Crystal & System & Functional & Remark & Result \\
\hline
InGaZnO$_{4}$ (amorphous, low density, 5.24 g/cm³) & Zn atom (bonded to 4 O at 1.92 to 2.01 Å), defect-free quenched configuration #1 & r2SCAN & such values missed their lab check; a learned potential made the glass; the sign means little, as η is near 1 & zinc-67 quadrupolar coupling C_Q 20.3 MHz; electric-field-gradient (EFG) asymmetry η 0.96 \\
dehydrated amorphous SiO$_{2}$ surface exposing strained silicon atoms and bearing 1.4 free OH groups per square nanometer & O atom (bonded to C, and to Si of the surface) of intact adsorbed HCOOH, at a coverage of 0.69/nm² & r²SCAN ΔSCF on r²SCAN+rVV10 geometries & not checked against measurements; one small patch, and a learned potential made the glass; the surface is metastable, as it has a lower form; at best metastable, as a reacted form is lower; less sure, as electrons probably drifted into a level that the hole pulls down & O 1s binding energy shift relative to O bonded to C in gas-phase HCOOH 2.08 eV; final-state term of ΔBE(O 1s) vs. gas-phase HCOOH (reference O bonded to C) -1.30 eV \\
Si-I & B–Zn defect pair (BSi–ZnSi), M$_{tot}$ = 0 μ_B at q = -1, M$_{tot}$ = 1 μ_B at q = -2 & HSE06 & the pair isn't bound at some charges & configuration-coordinate difference ΔQ between the q = -1 and q = -2 equilibrium geometries 3.56 amu^½ Å; max. atomic displacement, -1/-2 0.41 Å \\
TiBr$_{4}$ over Ru(0001) partly covered by a (2×2) O adlayer of one-quarter monolayer in hcp threefold hollows & associative (non-dissociative) adsorption at 0.99 nm⁻² & r²SCAN+rVV10 & partly dissociated, with a bond stretched by over 18%; at best metastable, as a reacted form is lower in r2SCAN+rVV10; a bond of the surface opens & surface distortion energy 1.16 eV; E(adsorbate in adsorbed geometry) − E(relaxed free adsorbate) 3.03 eV; interaction energy (E$_{int}$) of the distorted fragments, adsorbate and surface -7.61 eV; nonlocal correlation contribution to the adsorption energy (dispersion) -0.96 eV; ΔZPE_ads 0.01 eV; highest harmonic wavenumber of the adsorbate 590 cm⁻¹ \\
OH-terminated amorphous HfO$_{2}$ (6.7 OH nm⁻²) & reaction O-[C6H15Si]* + HfCp(NMe2)3 → O-Hf(C5H5)(NMe2)2* + [C6H15Si]NMe2 (HfCp(NMe2)3 = (cyclopentadienyl)tris(dimethylamido)hafnium) at a full inhibitor layer of butyl(dimethylamino)dimethylsilane (bound by SiMe2(nBu)(NMe2) + H* → SiC6H15* + C2H7N; 2.5 per nm²), less one molecule per cell,, 1.19 nm² supercell, gas pressure 10 Pa & transition-state theory on optB88-vdW//r²SCAN+rVV10 & not checked against measurements; from a constrained structure, not a true saddle; one patch of a glass that a learned potential made; with estimated vibrations & base-10 logarithm of the unimolecular rate constant from the adsorbed state in s⁻¹ at 250 °C -27.4 \\
clean Mo(110) surface & reaction MoOCl4 → MoOCl3* + Cl* at a full inhibitor layer of butanal (bound by butanal → C4H7O* + ½ H2; 5.9 per nm²), less one molecule per cell,, surface cell area 1.54 nm² & rev-vdW-DF2//r²SCAN+rVV10 & not checked against measurements; a product has no bond to the surface, and might desorb & adsorbed-product state energy with respect to the isolated reactants -1.48 eV \\
N/Al(111) with 7.3 N atoms nm⁻² adsorbed on the originally clean surface & 0.83 nm² supercell & r²SCAN+rVV10 & a rebuilt layer, which a real surface needn't reach & mean atoms-in-molecules (AIM) charge by Bader partitioning for added N with Al coordination number 3 -2.43 e; d(N-Al), mean for added N bonded to 3 Al 1.799 Å \\
monoclinic Ga$_{2}$O$_{3}$ & Ge–vacancy defect pair (GeGa–VGa), charge 0, spin 1, on the Ga site with 4 O at a mean 1.84 Å and the Ga site with 4 O at a mean 1.84 Å, about C2h symmetry, nucleus: Ga with 6 O at 1.92 to 2.11 Å, 3.47 Å from the atom with the most spin, mean of 2 alike & PBEsol on HSE06 geometries & - & ⁶⁹Ga quadrupole coupling constant 12.6 MHz; integrated spin magnetization in the atom's Voronoi volume -0.001 electrons \\